{"compound": "dehydrated amorphous SiO2 with strained, exposed Si sites and 1.4 free OH/nm²", "system": "O atom (bonded to H and C; donating an H bond to O) of intact adsorbed acetic acid, adsorbed at an areal density of 0.69/nm²", "method": "r2SCAN+rVV10", "remark": "one small patch, and a learned potential made the glass; the surface is metastable, as it has a lower form; at best metastable, as a reacted form is lower", "d_O-H [angstrom]": 1.06, "d_O-C [angstrom]": 1.28, "H···O distance of the donated hydrogen bond [angstrom]": 1.42, "height above the topmost non-hydrogen atom of the adsorbate-free surface [angstrom]": 0.5}
{"compound": "fluorinated monoclinic HfO2(-111), with 18.3 F per nm²", "system": "O atom (bonded to H and C; donating an H bond to F) of intact adsorbed acetylacetone (enol), coverage 0.76 per nm²", "method": "r2SCAN+rVV10", "remark": "the surface is metastable, as it has a lower form; a bond of the surface opens", "d_O-H [angstrom]": 0.99, "d_O-C [angstrom]": 1.30, "H···F distance of the donated hydrogen bond [angstrom]": 1.75, "height above the topmost non-hydrogen atom of the adsorbate-free surface [angstrom]": 1.3}
{"compound": "amorphous Al2O3 with 7.2 OH groups/nm²", "system": "surface O atom (bonded to H and 2 Al; donating an H bond to O; 2.5 Å below the adsorbate-free surface's top heavy atom) beside intact adsorbed SiCl4, adsorbed at an areal density of 0.90/nm²", "method": "r2SCAN+rVV10", "remark": "one small patch, and a learned potential made the glass; the surface is metastable, as it has a lower form; a bond of the surface opens", "d_O-H [angstrom]": 1.00, "smallest bond length d(O–Al) [angstrom]": 1.79, "d_max(O–Al) [angstrom]": 1.80, "H···O distance of the donated hydrogen bond [angstrom]": 1.75}